Simulation summary

We ran r2SCAN on W7Mo5 (Cmmm) and found that its electronic density of states N(E_F) with SO coupling is 0.44 per eV per atom.
When cubic Fe4RhPt (F-43m, no. 216) is calculated with r2SCAN, the electronic density of states N(E_F) with SO coupling is 0.44 per eV per atom and the cohesive energy with SOC is 4.89 eV per atom.
We ran r2SCAN on Pt3Cu7 (C2/m) and found that its electronic density of states N(E_F) with SO coupling is 0.38 per eV per atom and its cohesive energy with SOC is 4.41 eV per atom.
We ran r2SCAN on triclinic SrAu6Al3 (P1, no. 1) and found that its electronic density of states N(E_F) with SO coupling is 0.30 per eV per atom.
We ran r2SCAN on monoclinic LaAg3Sn2 (C2/m, no. 12) and found that its electronic density of states N(E_F) with SO coupling is 0.29 per eV per atom.
We ran r2SCAN on tetragonal NiPdPt2 (P4/mmm, no. 123) and found that its electronic density of states N(E_F) with SO coupling is 0.76 per eV per atom.
When orthorhombic PtCuAl (Fdd2, no. 43) is calculated with r2SCAN, the electronic density of states N(E_F) with SO coupling is 0.20 per eV per atom and the cohesive energy with SOC is 4.86 eV per atom.
When tetragonal Mg3TaIr4 (P4/mmm, no. 123) is calculated with r2SCAN, the electronic density of states N(E_F) with SO coupling is 0.20 per eV per atom and the cohesive energy with SOC is 5.38 eV per atom.